Simulation summary

- Pd(111) slab, initially bare, with F surface coverage of 11.4 atoms per square nanometre, in-plane supercell area: 0.79 nm2: r2SCAN+rVV10 (remark: a rebuilt layer, which a real surface needn't reach; from a provisional projection; its electronic state is in doubt; r2SCAN+rVV10's magnetism here may be an artefact) initial mean ICOHP of intact Pd–Pd backbonds, surface Pd later bonded to 2 added F -0.91 eV, post-modification mean ICOHP of surviving Pd-Pd back bonds at surface Pd bonded to 2 added F -0.78 eV